DFT results

r2SCAN run on ZnCaP (C2/m, No. 12) finished: r2SCAN band gap at room temperature = 0.78 eV
r2SCAN run on AgYO2 (P6_3/mmc, No. 194) finished: r2SCAN band gap at room temperature = 2.40 eV
r2SCAN run on Mg3HgS4 (Pmn21) finished: r2SCAN band gap at room temperature = 2.33 eV
r2SCAN run on AlInO3 (P6_3/mmc, No. 194) finished: r2SCAN band gap at room temperature = 2.43 eV
r2SCAN run on Mg2GaO5B (Pbam, No. 55) finished: r2SCAN band gap at room temperature = 4.19 eV
r2SCAN run on SrSi2O5 (Cmce, No. 64) finished: r2SCAN band gap at room temperature = 4.31 eV
r2SCAN run on 2H-CuYO2 (P6_3/mmc, No. 194) finished: r2SCAN band gap at room temperature = 2.54 eV [experiment: CuYO2 (phase not stated): optical gap = 3.5 eV]